First-principles data

amorphous InGaZnO4 (cooled at 270 K/ps), O atom (bonded to 2 In and 2 Zn; 3.83 Å from the defect) at interstitial H (charge -1; as a hydroxyl; nearest metals Zn at 2.4 Å, Zn at 2.4 Å, In at 2.5 Å, Ga at 2.6 Å and In at 2.6 Å) by r²SCAN (remark: not checked against measurements; a learned potential made the glass; metals trap two of the electrons, and in HSE06 such forms are almost never as stable as charge +1; without the cell's charged background, about 0.2 eV higher per unit of positive charge; with the core hole its sign may differ) => O 1s XPS binding energy shift (initial-state approximation) referenced to the mean of all O sites in the defect-free film -0.08 eV, defect-induced initial-state shift in the O 1s binding energy of the same atom -0.32 eV